Calculated properties

At the r2SCAN+rVV10 level, a surface Cu atom (bonded to 11 Cu, and to Zn of the adsorbate; 1.1 Å below the adsorbate-free surface's top heavy atom) beside the adsorbed product of the step ZnEt2 → ZnEt* + Et* on bare Cu(110) (coverage 0.93 per nm²) (remark: the product may have lower forms) shows a shortest bond length Cu-Cu of 2.48 Å, a longest bond length Cu-Cu of 2.55 Å and a bond length Cu-Zn (to the adsorbate) of 2.45 Å.